tetragonal La2CoO4 (I4/mmm, no. 139), -2% biaxial strain in the (110) plane by PBE → strain normal to the (110) plane 2.260 %
HfZr3O8 (I-42m, no. 121), +1.6% biaxial strain in the (110) plane by PBE → strain normal to the (110) plane -1.348 %
Cs2CuInBr6 (I4/mmm, no. 139), +1.5% biaxial strain in the (110) plane by PBE → strain normal to the (110) plane -1.004 %
PbTi2SnO6 (P4mm), -0.75% biaxial strain in the (110) plane by r2SCAN → strain normal to the (110) plane 0.577 %